Simulation summary

Calculations on O_C at the C core of the 30° Shockley partial dislocation in SiC in F-43m (Burgers vector 1/6⟨112⟩, line along ⟨110⟩, glide plane (111), core structure: glide set, with its core atoms paired along the line, one defect per 12.3 Å of line) with DFT (r2SCAN) yield a nearest-neighbour distance of O in the bulk, charge state +2 of 2.00 Å and a Löwdin charge of O in the bulk, charge state +2 of -0.68 e.